First-principles data

When the gas-phase dissociation SnMeCl2⁻ → SnMeCl + Cl⁻ is calculated with ωB97M-V//ωB97X-D3(BJ) (remark: not checked against measurements), the dissociation energy at 0 K is 2.06 eV.

When a single Mo adatom on Nb(110) is calculated with r2SCAN+rVV10, the d$_{TS}$(ad–Nb), shortest, lowest-barrier hop is 2.35 angstrom, the transition-state height above the clean surface's topmost atom, for the lowest-barrier hop is 1.74 angstrom, the Bader charge in the transition state (TS) of the easiest hop is -0.42 e and the abs(m$_s$) of the adatom from Hirshfeld partitioning, saddle point of the lowest-barrier hop is 0.00 μB.

When the gas-phase reaction VI3 → VI2 + I is calculated with a collision-limit estimate on PBE0-D3(BJ) (remark: not checked against measurements), the log10 of an upper bound on the high-pressure rate constant in s⁻¹ at 200 °C is -6.3, the log10 of an upper bound on the high-pressure rate constant in s⁻¹ at 300 °C is -2.5 and the log10 of an upper bound on the high-pressure rate constant in s⁻¹ at 400 °C is 0.2.

When the vacancy-chlorine pair ($\mathrm{v_{O}}$–$\mathrm{Cl_{O}}$) in monoclinic ZrO$_2$ [P2$_1$/c, No. 14] (charge -2, spin 1/2, on the O site with 4 Zr at a mean 2.21 Å and the O site with 3 Zr at a mean 2.09 Å, about C1 symmetry, nucleus: Zr with 5 O at 2.13 to 2.45 Å and 1 Cl at 2.41 Å, 3.19 Å from the atom with the most spin) is calculated with HSE06 (remark: hardly checked against measurements for such a metal; much of the isotropic part may be the PAW potential's error; the isotropic part is numerically unsure by about 3 MHz; the orbital term is left out, and may be large; the isotropic part lacks core polarization), the ⁹¹Zr isotropic hyperfine coupling constant is -4.78 MHz.